[transition-state theory on optB88-vdW//r²SCAN+rVV10] (2×1)-O/W(110) with 1/2 ML of O at 3-fold sites, reaction MoO2Cl2 → MoO2Cl* + Cl* at a full inhibitor layer of aniline (bound by aniline → C6H6N* + ½ H2; 3.5 per nm²), less one molecule per cell,, 1.70 nm² cell, gas at 10 Pa (remark: not checked against measurements; an unconfirmed saddle; with estimated vibrations): log10 of the forward rate constant from the adsorbed state (s⁻¹) at 400 °C = 8.8
[transition-state theory on rev-vdW-DF2//r²SCAN+rVV10] a-HfO2 slab with 6.7 surface OH per nm², reaction O-H* + Hf(MeCp)2Me(OMe) → O-Hf(MeCp)2(OMe)* + CH4 (Hf(MeCp)2Me(OMe) = methoxo(methyl)bis(methylcyclopentadienyl)hafnium) at a full inhibitor layer of ethanol (bound by EtOH + OH* → C2H5O* + H2O; 5.9 per nm²), 1.19 nm² cell, gas at 10 Pa (remark: not checked against measurements; a higher saddle may lie on the way; a surface atom is drawn up, over an unknown barrier; an unconfirmed saddle; one patch of a glass that a learned potential made; with estimated vibrations): log10 of the forward rate constant from the adsorbed state (s⁻¹) at 250 °C = -20.5
[transition-state theory on rev-vdW-DF2//r²SCAN+rVV10] bare Mo(110), reaction MoF6 → MoF5* + F* at a full inhibitor layer of acetylacetone (enol) (bound by Hacac → C5H7O2* + ½ H2; 3.3 per nm²), 1.54 nm² cell, gas at 10 Pa (remark: not checked against measurements; each molecule is taken to wait as the bound ion; the adsorbed precursor is ionized, so this holds only at about one per cell; with estimated vibrations): log10 of the forward rate constant from the adsorbed state (s⁻¹) at 400 °C = -2.2
[transition-state theory on HSE06-D3(BJ)//r²SCAN+rVV10] Si(110), with one H on each top Si atom, reaction Si3H8 → SiH(SiH3)2* + H* (opening one of the surface's Si-Si bonds), 1.25 nm² cell, gas at 10 Pa (remark: r2SCAN+rVV10 missed its lab check on sticking probabilities; with estimated vibrations): log10 of the forward rate constant from the adsorbed state (s⁻¹) at 250 °C = -11.3
[transition-state theory on optB88-vdW//r²SCAN+rVV10] clean NiAl(110), reaction [C6H6N]* + MoO2Cl2 → Cl* + [C6H6N]MoO2Cl at a full inhibitor layer of aniline (bound by aniline → C6H6N* + ½ H2; 4.3 per nm²), 0.92 nm² cell, gas at 10 Pa (remark: not checked against measurements; from a constrained structure, not a true saddle; the top may be a constrained point on the way into the layer; with estimated vibrations): log10 of the forward rate constant from the adsorbed state (s⁻¹) at 400 °C = 1.0
[transition-state theory on HSE06-D3(BJ)//r²SCAN+rVV10] hydroxylated monoclinic ZrO2(-111), with 4.5 bridging OH per nm², carrying the product of O-H* + Ru(PhEt)(Et-chd) → O-Ru(PhEt)(Et-chd·H)*, reaction Ru(PhEt)(Et-chd·H)* + H2 → Ru(Et-chd·H)(H2)* + PhEt (with further changes of bonds, with the co-reactant's H-H bond parted), 1.33 nm² cell, gas at 10 Pa (remark: not checked against measurements; a lower path may exist; an unconfirmed saddle; other bonds change too; the saddle may be that of another motion; with estimated vibrations): log10 of the forward rate constant from the adsorbed state (s⁻¹) at 250 °C = -0.1
[transition-state theory on HSE06-D3(BJ)//r²SCAN+rVV10] amorphous SiO2 with 4.1 OH per nm², reaction O-[C3H9Si]* + GaMe3 → O-GaMe2* + [C3H9Si]Me (GaMe3 = trimethylgallium) at a full inhibitor layer of (dimethylamino)trimethylsilane (bound by SiMe3(NMe2) + H* → SiC3H9* + C2H7N; 2.8 per nm²), less one molecule per cell,, 1.45 nm² cell, gas at 10 Pa (remark: not checked against measurements; one patch of a glass that a learned potential made; the slab has a lower form; with estimated vibrations): log10 of the forward rate constant from the adsorbed state (s⁻¹) at 250 °C = -9.9
[transition-state theory on optB88-vdW//r²SCAN+rVV10] bare Ru(0001) surface, reaction Ru(acac)3 → Ru(acac)2* + acac* (Ru(acac)3 = tris(acetylacetonato)ruthenium), 1.57 nm² cell, gas at 10 Pa (remark: r2SCAN+rVV10 missed its lab check on sticking probabilities; a higher saddle may lie on the way; crowded by its periodic images; the adsorbed molecule has a nearly broken bond): log10 of the forward rate constant from the adsorbed state (s⁻¹) at 250 °C = 2.8
[transition-state theory on optB88-vdW//r²SCAN+rVV10] bare Cu(111) surface, reaction [C4H9S]* + Co(CO)3(NO) → [C4H9S]Co(CO)2(NO)* + CO at a full inhibitor layer of butanethiol (bound by BuSH → C4H9S* + ½ H2; 6.1 per nm²), 1.48 nm² cell, gas at 10 Pa (remark: not checked against measurements; from a constrained structure, not a true saddle; with estimated vibrations): log10 of the forward rate constant from the adsorbed state (s⁻¹) at 250 °C = -24.5
[transition-state theory on HSE06-D3(BJ)//r²SCAN+rVV10] amorphous MoO3 with an OH density of 4.1 nm⁻², as a model of native Mo oxide, reaction [C6H6N]* + Ru(EtCp)2 → EtCp* + [C6H6N]Ru(EtCp) (Ru(EtCp)2 = bis(ethylcyclopentadienyl)ruthenium) at a full inhibitor layer of aniline (bound by aniline + OH* → C6H6N* + H2O; 2.7 per nm²), 1.46 nm² cell, gas at 10 Pa (remark: not checked against measurements; a structure isn't fully relaxed; from a constrained structure, not a true saddle; one patch of a glass that a learned potential made; with estimated vibrations): log10 of the forward rate constant from the adsorbed state (s⁻¹) at 250 °C = -7.6
[transition-state theory on optB88-vdW//r²SCAN+rVV10] clean TiN(100), reaction AlHMe2 → C2H6Al* + H* (by C-H scission, on the surface's metal atoms; AlHMe2 = hydridodimethylaluminium) at a full inhibitor layer of aniline (bound by aniline → C6H6N* + ½ H2; 4.5 per nm²), 1.78 nm² cell, gas at 10 Pa (remark: not checked against measurements; an unconfirmed saddle; with estimated vibrations): log10 of the forward rate constant from the adsorbed state (s⁻¹) at 250 °C = -11.0
[transition-state theory on r²SCAN+rVV10] a-Al2O3 slab with 7.2 surface OH per nm², reaction O-H* + SiHCl3 → O-SiHCl2* + HCl, 1.11 nm² cell, gas at 10 Pa (remark: this method missed its lab check on sticking probabilities; a lower path may exist; an adduct forms first, over the path's highest saddle; includes a surface proton's move; one patch of a glass that a learned potential made; other bonds change too; the slab has a lower form): log10 of the forward rate constant from the adsorbed state (s⁻¹) at 250 °C = 11.9
[transition-state theory on rev-vdW-DF2//r²SCAN+rVV10] native cobalt oxide, modelled as wurtzite CoO(0001) with 5.7 bridging OH/nm², reaction O-[C6H11]* + MoO2Cl2 → O-MoOCl2(O[C6H11])* at a full inhibitor layer of 3-hexyne (bound by hexyne + H* → C6H11*; 2.8 per nm²), 1.40 nm² cell, gas at 10 Pa (remark: not checked against measurements; an unconfirmed saddle; its electronic state is in doubt; this method nearly closes the oxide's gap; with estimated vibrations): log10 of the forward rate constant from the adsorbed state (s⁻¹) at 400 °C = 3.1
[transition-state theory on HSE06-D3(BJ)//r²SCAN+rVV10] Si0.5Ge0.5(100)-2×1 surface with one hydrogen atom bonded to each end of every dimer, reaction MoO2Cl2 → MoO2Cl2* (in which the surface's Ge-Si bond parts), 1.22 nm² cell, gas at 10 Pa (remark: r2SCAN+rVV10 missed its lab check on sticking probabilities; a spin crossing wasn't calculated; one random arrangement of the alloy; with estimated vibrations): log10 of the forward rate constant from the adsorbed state (s⁻¹) at 250 °C = 3.0